Ca1 Co2 Ge1 Si1 (space group #107), Zn at the Si position, 1 of 5 replaced; DFT (PBEsol); substitution energy 1.83 eV
Zr4Ti3N7 (space group P-1), Fe substituting for Ti (site 2 of 2), 1 in 6; BEEF-vdW (remark: doubtful: it includes the strain energy of another functional's geometry); substitution energy 4.35 eV
Al1 La3 Mg1 S7 (space group #173), Se at the S position (site 3 of 3), 1 of 14 replaced; PET-OMat-S (machine-learned potential); substitution energy 0.40 eV
Mg₂C₃ (dimagnesium tricarbide) (space group #12), P at the C position (5-fold site), 1 of 24 replaced; PBEsol+D3(BJ) (remark: doubtful: it includes the strain energy of another functional's geometry); substitution energy 1.03 eV